Computed values

Calculations on InAl3AsBi3 (space group Amm2) with PET-OMat-S (machine-learned potential) yield a shear modulus (Hill average) of 21.73 GPa, a Young's modulus (Hill average) of 55.44 GPa, a Poisson's ratio (Hill average) of 0.276, a longitudinal speed of sound in a polycrystal of 3.496 km/s, a transverse speed of sound in a polycrystal of 1.945 km/s and an elastic Debye temperature of 202.2 K.
Calculations on ordered Rb0.5K0.5NaSe0.75S0.25 (space group I4mm) with SevenNet-0 (machine-learned potential) yield a shear modulus (Hill average) of 8.79 GPa, a Young's modulus (Hill average) of 22.85 GPa, a highest zone-centre vibration of the computed cell of 193.0 cm⁻¹, an energy of mixing from RbKNa2Se2 and RbKNa2S2 in the P4mm structure of 2.733 meV/atom, a Poisson's ratio (Hill average) of 0.300 and a longitudinal speed of sound in a polycrystal of 3.326 km/s.
With PET-OMAD-S (machine-learned potential), we obtain for Pb4HgTeSe4 (space group I4/m) a shear modulus (Hill average) of 16.18 GPa, a Young's modulus (Hill average) of 43.63 GPa, an elastic constant C11 of 74.46 GPa, an elastic constant C12 of 41.11 GPa, an elastic constant C13 of 20.26 GPa and an elastic constant C33 of 121.9 GPa.
Calculations on ordered La2Se2.5S0.5 (space group P-1) with PET-MAD-S 1.6 (machine-learned potential) yield a shear modulus (Hill average) of 20.62 GPa, a Young's modulus (Hill average) of 52.38 GPa, a Poisson's ratio (Hill average) of 0.270, a longitudinal speed of sound in a polycrystal of 3.676 km/s, a transverse speed of sound in a polycrystal of 2.063 km/s and an elastic Debye temperature of 211.7 K.
With PET-OMat-S (machine-learned potential), we obtain for BaSrMgIn (space group F-43m) a shear modulus (Hill average) of 14.24 GPa, a Young's modulus (Hill average) of 35.37 GPa, an elastic constant C11 of 33.36 GPa, an elastic constant C12 of 17.63 GPa, an elastic constant C44 of 21.17 GPa and a Poisson's ratio (Hill average) of 0.242.
Calculations on YZrCu2 (space group Amm2) with PET-MAD-S 1.6 (machine-learned potential) yield a shear modulus (Hill average) of 22.33 GPa, a Young's modulus (Hill average) of 61.20 GPa, a Poisson's ratio (Hill average) of 0.370, a longitudinal speed of sound in a polycrystal of 4.072 km/s, a transverse speed of sound in a polycrystal of 1.847 km/s and an elastic Debye temperature of 230.4 K.
Calculations on CaTlO6I (space group P312) with PBEsol+D3 yield a shear modulus (Hill average) of 36.03 GPa, a Young's modulus (Hill average) of 94.78 GPa, an elastic constant C11 of 180.8 GPa, an elastic constant C12 of 107.6 GPa and an elastic constant C13 of 50.31 GPa.
With MACE-MPA-0+D3(BJ) (machine-learned potential), we obtain for MgIn2SiO6 (space group R3) a shear modulus (Hill average) of 90.16 GPa, a Young's modulus (Hill average) of 227.4 GPa, an elastic constant C11 of 331.7 GPa, an elastic constant C12 of 139.1 GPa, an elastic constant C13 of 80.44 GPa and an elastic constant C33 of 215.4 GPa.
Calculations on SrBaAsCl (space group R3m) with PET-OMat-S (machine-learned potential) yield a shear modulus (Hill average) of 13.91 GPa, a Young's modulus (Hill average) of 35.35 GPa, an elastic constant C11 of 51.03 GPa, an elastic constant C12 of 18.42 GPa, an elastic constant C13 of 14.88 GPa and an elastic constant C33 of 36.45 GPa.
With PET-OMat-S (machine-learned potential), we obtain for Ti3Co2Cu (space group P4/mmm) a shear modulus (Hill average) of 40.56 GPa, a Young's modulus (Hill average) of 111.1 GPa, an elastic constant C11 of 174.9 GPa, an elastic constant C12 of 123.9 GPa, an elastic constant C13 of 126.0 GPa and an elastic constant C33 of 180.2 GPa.
Calculations on GaAl6BN8 (space group F-43m) with PET-MAD-S 1.6 (machine-learned potential) yield a shear modulus (Hill average) of 134.9 GPa, a Young's modulus (Hill average) of 333.3 GPa, an elastic constant C11 of 320.1 GPa, an elastic constant C12 of 154.1 GPa, an elastic constant C44 of 186.9 GPa and a Poisson's ratio (Hill average) of 0.235.
Calculations on La5Ta2O12 (space group C2/m) with SevenNet-l3i5 (machine-learned potential) yield a shear modulus (Hill average) of 48.81 GPa, a Young's modulus (Hill average) of 130.7 GPa, a Poisson's ratio (Hill average) of 0.339, a longitudinal speed of sound in a polycrystal of 5.387 km/s, a transverse speed of sound in a polycrystal of 2.659 km/s and an elastic Debye temperature of 354.1 K.
Calculations on LaPdGa2Al4 (space group P4/mmm) with PET-MAD-S 1.6 (machine-learned potential) yield a shear modulus (Hill average) of 55.38 GPa, a Young's modulus (Hill average) of 136.5 GPa, an elastic constant C11 of 163.0 GPa, an elastic constant C12 of 27.76 GPa, an elastic constant C13 of 57.85 GPa and an elastic constant C33 of 154.9 GPa.
With PET-MAD-S 1.6+D3(BJ) (machine-learned potential), we obtain for AgGa3As2Se2 (space group P-4m2) a shear modulus (Hill average) of 27.00 GPa, a Young's modulus (Hill average) of 70.49 GPa, an elastic constant C11 of 106.2 GPa, an elastic constant C12 of 24.59 GPa, an elastic constant C13 of 47.27 GPa and an elastic constant C33 of 93.62 GPa.
Calculations on ordered Sn0.25Ge0.375Si0.375 (space group Amm2) with GFN1-xTB (tight binding) yield a shear modulus (Hill average) of 28.02 GPa, a Young's modulus (Hill average) of 74.40 GPa, a Poisson's ratio (Hill average) of 0.328, a Vickers hardness (empirical estimate) of 4.231 GPa, a longitudinal speed of sound in a polycrystal of 4.963 km/s and a transverse speed of sound in a polycrystal of 2.513 km/s.
Calculations on ordered MgSn0.5Si0.5N2 (space group I-42m) with PET-OMat-S+D3(BJ) (machine-learned potential) yield a shear modulus (Hill average) of 79.72 GPa, a Young's modulus (Hill average) of 204.0 GPa, an elastic constant C11 of 208.0 GPa, an elastic constant C12 of 144.0 GPa, an elastic constant C13 of 111.1 GPa and an elastic constant C33 of 237.7 GPa.